First-principles data

Task: estimate the revTPSS result for a (001) slab of powellite (calcium molybdate) (slab thickness = 11.3 Å).
Answer: electron affinity 3.90 eV

Task: estimate the HSE06 result for a (010) slab of AgMnO2 [#12] (slab thickness = 8.6 Å) (remark: not the ground state).
Answer: electron affinity 3.24 eV

Q: What does r2SCAN give for a (11-20) slab of CsS2Sc [#160] (slab thickness = 9.6 Å)?
A: The electron affinity is 1.91 eV.

Q: What does PBEsol give for a two-dimensional structure of CoMoO6Te?
A: The electron affinity is 5.64 eV.

Q: What does HSE06@PBE give for a (11-20) slab of S2SeZn3 [#156] (slab thickness = 7.7 Å)?
A: The electron affinity is 3.34 eV.

Task: estimate the PBEsol result for a (010) slab of Al2As3Ga [#36] (slab thickness = 10.4 Å).
Answer: electron affinity 3.98 eV

Q: What does LDA give for the (010) surface of In4GaPAs4 [Cm] (8.4 Å film)?
A: The electron affinity is 4.29 eV.

Q: What does vdW-DF2 give for a (11-20) slab of Cd2S2TeZn [#156] (slab thickness = 8.3 Å)?
A: The electron affinity is 4.57 eV.

Q: What does HISS+SOC give for the point defect S_{Te} (site 1 of 3) in a sheet of MoSeTe3W (1 of 18 replaced) (remark: doubtful)?
A: The electron affinity is 3.89 eV.

Q: What does HSE06 give for a (110) slab of magnesium boron nitride [#123] (slab thickness = 10.9 Å)?
A: The electron affinity is 2.76 eV.

Task: estimate the HSE06 result for a (10-11) slab of Bi2CaZn2 [#164] (slab thickness = 10.4 Å).
Answer: electron affinity 3.45 eV

Task: estimate the LDA result for a (100) slab of FH2K3 [#71] (slab thickness = 9.7 Å).
Answer: electron affinity 0.47 eV

Task: estimate the rMS-RPBEl result for a (010) slab of AlAs3In4P2 [#8] (slab thickness = 8.4 Å).
Answer: electron affinity 3.69 eV

Q: What does HSE06 give for a (100) surface slab of H4NiRb2 (thickness t ≈ 9 Å (ordered-cell indices))?
A: The electron affinity is 1.74 eV.

Q: What does PBEsol give for a (010) slab of Ag2CdS3SeSi [#8] (slab thickness = 11.7 Å)?
A: The electron affinity is 4.53 eV.

Task: estimate the r²SCAN+D3(BJ) result for a sheet of Te2As2Se [R-3m] (2 layers).
Answer: electron affinity 4.06 eV

Task: estimate the HSE06 result for a (101) slab of Br4Cl2Rb2Te [#87] (slab thickness = 18.3 Å).
Answer: electron affinity 3.47 eV

Q: What does PBEsol give for a (100) slab of Cs4O4Rh [#87] (slab thickness = 4.3 Å) (remark: not the ground state)?
A: The electron affinity is 1.53 eV.

Q: What does HSE06+D3 give for a two-dimensional structure of Hf2S2Se4Ti [#12] (1 monolayer)?
A: The electron affinity is 5.10 eV.

Task: estimate the sX-LDA result for the (100) surface of monoclinic HfO2 [P21/c] (15.1 Å film).
Answer: electron affinity 3.71 eV
Measurements on HfO2 (phase not stated) find an electron affinity of 2.5 eV.

Task: estimate the rMS-RPBEl result for a two-dimensional structure of HfPt2Se8Ti (remark: doubtful).
Answer: electron affinity 4.25 eV

Task: estimate the GAM result for a sheet of WTe2 [P-6m2] (2 layers).
Answer: electron affinity 3.39 eV

Task: estimate the r²SCAN+rVV10 result for a (110) slab of AgC2K [#123] (slab thickness = 12.0 Å).
Answer: electron affinity 2.69 eV

Task: estimate the HISS result for a (100) slab of CdHg2SSe2 [#36] (slab thickness = 12.8 Å).
Answer: electron affinity 4.61 eV

Task: estimate the rev-vdW-DF2 result for the (11-20) surface of RbNaTlBi [R3m] (10.6 Å film).
Answer: electron affinity 2.61 eV

Q: What does MS1 give for a (110) slab of GeSiSn2 [#122] (4.3 Å layer with hydrogen surface passivation)?
A: The electron affinity is 3.04 eV.

Q: What does PBEsol give for a (10-10) slab of Ag3AuSe2 [#155] (slab thickness = 8.4 Å)?
A: The electron affinity is 4.96 eV.

Q: What does vdW-DF-C09 give for a two-dimensional structure of GeSe2Sn [#11] (1 monolayer)?
A: The electron affinity is 3.47 eV.

Q: What does r2SCAN give for a (100) slab of CaNO2Ta [#140] (slab thickness = 8.1 Å)?
A: The electron affinity is 3.19 eV.

Q: What does HSE06 give for the point defect Li_{Zn} in a sheet of zinc molybdate (1 of 6 replaced) (remark: doubtful)?
A: The electron affinity is 8.68 eV.

Task: estimate the r²SCAN+D3(BJ)-ATM+SOC result for a (110) slab of GeIn2Te [#122] (slab thickness = 9.0 Å).
Answer: electron affinity 3.79 eV

Task: estimate the HSE06 result for a (11-20) slab of AuBa2P [#166] (slab thickness = 4.6 Å).
Answer: electron affinity 1.76 eV